Compound & Space group & Theory & Result \\
\hline
monoclinic Y$_{6}$C$_{2}$AsSe$_{3}$ & No. 12 & DFT (r2SCAN) & electrons per atom (filled shells, Y 4d) 1.9; electrons per atom (filled shells, C 2p) 3.4; band centre from the Fermi level (filled shells, C 2p) -1.98 eV; electrons per atom (filled shells, As 4s) 1.5; band centre from the Fermi level (filled shells, As 4s) -11.22 eV; electrons per atom (filled shells, As 4p) 3.9 \\
Ti2VSbN & Cmcm & DFT (r2SCAN) & electrons per atom (filled shells, Sb 5p) 3.7; band centre from the Fermi level (filled shells, Sb 5p) -4.21 eV; electrons per atom (filled shells, N 2p) 4.2; band centre from the Fermi level (filled shells, N 2p) -5.72 eV \\
hexagonal Mg$_{3}$IrSn$_{3}$ & No. 194 & DFT (r2SCAN) & electrons per atom (filled shells, Ir 5d) 8.5; band centre from the Fermi level (filled shells, Ir 5d) -2.99 eV; electrons per atom (filled shells, Sn 5s) 1.6; band centre from the Fermi level (filled shells, Sn 5s) -7.22 eV; electrons per atom (filled shells, Sn 5p) 3.0; band centre from the Fermi level (filled shells, Sn 5p) -3.18 eV \\
pyroxmangite (MnSiO3) & P-1 & r²SCAN+U & electrons per atom (filled shells, Mn 3d) 5.2; band centre from the valence band top (filled shells, Mn 3d) -2.39 eV; electrons per atom (filled shells, Si 3p) 0.9; band centre from the valence band top (filled shells, Si 3p) -5.97 eV; electrons per atom (filled shells, O 2p) 5.2; band centre from the valence band top (filled shells, O 2p) -4.30 eV \\
tetragonal SrLaMg$_{2}$ & No. 123 & DFT (r2SCAN) & electrons per atom (filled shells, La 5d) 2.9; band centre from the Fermi level (filled shells, La 5d) -1.13 eV; electrons per atom (filled shells, La 4f) 0.1; band centre from the Fermi level (filled shells, La 4f) -0.54 eV \\
monoclinic Cu$_{3}$S$_{2}$Cl$_{2}$ & No. 10 & DFT (r2SCAN) & electrons per atom (filled shells, Cu 3d) 9.7; band centre from the Fermi level (filled shells, Cu 3d) -1.92 eV; electrons per atom (filled shells, S 3p) 4.5; band centre from the Fermi level (filled shells, S 3p) -4.76 eV; electrons per atom (filled shells, Cl 3p) 5.6; band centre from the Fermi level (filled shells, Cl 3p) -4.21 eV \\
rhombohedral Mg$_{4}$NiPd$_{2}$ & No. 166 & DFT (r2SCAN) & electrons per atom (filled shells, Ni 3d) 9.1; band centre from the Fermi level (filled shells, Ni 3d) -1.22 eV; electrons per atom (filled shells, Pd 4d) 9.7; band centre from the Fermi level (filled shells, Pd 4d) -3.32 eV \\
CsK(BH4)2 & R-3m & DFT (r2SCAN) & electrons per atom (filled shells, H 1s) 1.0; band centre from the valence band top (filled shells, H 1s) -1.64 eV \\
triclinic Tl$_{2}$PbCuF$_{6}$ & No. 2 & r²SCAN+U & electrons per atom (filled shells, Pb 6p) 0.7; band centre from the valence band top (filled shells, Pb 6p) -4.08 eV; electrons per atom (filled shells, Cu 3d) 9.1; band centre from the valence band top (filled shells, Cu 3d) -3.21 eV; electrons per atom (filled shells, F 2p) 5.6; band centre from the valence band top (filled shells, F 2p) -3.16 eV \\
tetragonal Sc$_{4}$BSeS$_{2}$ & No. 119 & DFT (r2SCAN) & electrons per atom (filled shells, S 3p) 4.8; band centre from the Fermi level (filled shells, S 3p) -4.99 eV \\
cubic CaLa$_{3}$Fe & No. 221 & DFT (r2SCAN) & electrons per atom (filled shells, La 5d) 2.4; band centre from the Fermi level (filled shells, La 5d) -1.27 eV; electrons per atom (filled shells, La 4f) 0.1; band centre from the Fermi level (filled shells, La 4f) -0.98 eV; electrons per atom (filled shells, Fe 3d) 6.9; band centre from the Fermi level (filled shells, Fe 3d) -1.67 eV \\
Ba2CrZrO6 & I4/mmm & r²SCAN+U & electrons per atom (filled shells, O 2p) 5.1; band centre from the valence band top (filled shells, O 2p) -2.27 eV \\
Zr4AsTe5 & C2/m & r²SCAN+rVV10 & electrons per atom (filled shells, Te 5s) 1.8; band centre from the Fermi level (filled shells, Te 5s) -11.36 eV; electrons per atom (filled shells, Te 5p) 4.4; band centre from the Fermi level (filled shells, Te 5p) -2.97 eV \\
tetragonal Nb$_{2}$RhPt & No. 139 & DFT (r2SCAN) & electrons per atom (filled shells, Nb 4d) 4.2; band centre from the Fermi level (filled shells, Nb 4d) -2.47 eV; electrons per atom (filled shells, Rh 4d) 8.2; band centre from the Fermi level (filled shells, Rh 4d) -2.93 eV; electrons per atom (filled shells, Pt 5d) 8.8; band centre from the Fermi level (filled shells, Pt 5d) -4.15 eV \\
orthorhombic BaCaRh$_{2}$In$_{4}$ & No. 38 & DFT (r2SCAN) & electrons per atom (filled shells, Ba 5p) 5.9; band centre from the Fermi level (filled shells, Ba 5p) -13.42 eV; electrons per atom (filled shells, Rh 4d) 8.6; band centre from the Fermi level (filled shells, Rh 4d) -1.98 eV; electrons per atom (filled shells, In 5s) 1.2; band centre from the Fermi level (filled shells, In 5s) -5.66 eV \\
cubic Sc$_{6}$Zn$_{23}$Ge & No. 225 & DFT (r2SCAN) & electrons per atom (filled shells, Ge 4p) 3.5; band centre from the Fermi level (filled shells, Ge 4p) -2.28 eV \\
triclinic C$_{15}$H$_{13}$N$_{3}$O$_{2}$ & No. 2 & r²SCAN+rVV10 & electrons per atom (filled shells, N 2p) 3.5; band centre from the valence band top (filled shells, N 2p) -5.18 eV \\
orthorhombic Mg$_{8}$ZnIn$_{2}$ & No. 71 & DFT (r2SCAN) & electrons per atom (filled shells, Zn 3d) 10; band centre from the Fermi level (filled shells, Zn 3d) -7.59 eV; electrons per atom (filled shells, In 5s) 1.7; band centre from the Fermi level (filled shells, In 5s) -5.89 eV; electrons per atom (filled shells, In 5p) 3.9; band centre from the Fermi level (filled shells, In 5p) -2.57 eV \\
La3Rh4Ga4 & C2/m & DFT (r2SCAN) & electrons per atom (filled shells, La 5d) 2.0; band centre from the Fermi level (filled shells, La 5d) -2.42 eV; electrons per atom (filled shells, La 4f) 0.2; band centre from the Fermi level (filled shells, La 4f) -1.70 eV; electrons per atom (filled shells, Rh 4d) 8.4; band centre from the Fermi level (filled shells, Rh 4d) -2.39 eV \\
monoclinic Sr$_{5}$C$_{4}$S & No. 8 & DFT (r2SCAN) & electrons per atom (filled shells, C 2p) 3.4; electrons per atom (filled shells, S 3p) 5.4; band centre from the Fermi level (filled shells, S 3p) -3.95 eV \\
La4Mg3Ga & P4/mmm & DFT (r2SCAN) & electrons per atom (filled shells, La 5d) 2.6; band centre from the Fermi level (filled shells, La 5d) -1.24 eV; electrons per atom (filled shells, La 4f) 0.1; band centre from the Fermi level (filled shells, La 4f) -0.75 eV; electrons per atom (filled shells, Ga 4s) 1.2; band centre from the Fermi level (filled shells, Ga 4s) -5.99 eV \\
monoclinic Pd$_{8}$CuBi$_{2}$ & No. 12 & DFT (r2SCAN) & electrons per atom (filled shells, Bi 6p) 3.1; band centre from the Fermi level (filled shells, Bi 6p) -4.49 eV \\
KTaP2O6(P2O7) & P212121 & DFT (r2SCAN) & electrons per atom (filled shells, K 3p) 6.0; band centre from the valence band top (filled shells, K 3p) -9.28 eV; electrons per atom (filled shells, Ta 5d) 2.3; band centre from the valence band top (filled shells, Ta 5d) -4.89 eV; electrons per atom (filled shells, P 3p) 1.1; band centre from the valence band top (filled shells, P 3p) -5.44 eV \\
orthorhombic Cu$_{2}$ZnO$_{3}$ & No. 59 & r²SCAN+U & electrons per atom (filled shells, Cu 3d) 9.2; band centre from the valence band top (filled shells, Cu 3d) -3.54 eV; electrons per atom (filled shells, Zn 3d) 9.9; band centre from the valence band top (filled shells, Zn 3d) -4.91 eV; electrons per atom (filled shells, O 2p) 5.2; band centre from the valence band top (filled shells, O 2p) -3.33 eV \\